DFT results

compound  system  method  remark  carbon 1s ionisation energy referred to the adsorbate-free surface's vacuum level after calibration against a single measured line [eV]
α-cristobalite SiO2(101) slab with single (Q3) silanols at a coverage of 4.9 nm⁻²  C atom (in a molecule with no bond to the surface; bonded to H and 2 C; one of 3 alike) of intact adsorbed pyridine, 0.61 nm⁻² coverage  r2SCAN ΔSCF on r2SCAN+rVV10 geometries  its lab check passed, but had no case like this  290.79